Simulation summary

Calculations on BaNbF6 [R-3m] with DFT-r2SCAN yield an average Bader volume per Ba atom of 26.7 Å3, an average Bader volume per Nb atom of 10.6 Å3 and an average Bader volume per F atom of 17.6 Å3.